First-principles data

PW91 run on C, sheet finished: frequency of the lowest Γ-point optical mode (negative values denote imaginary frequencies) = 814.4 1/cm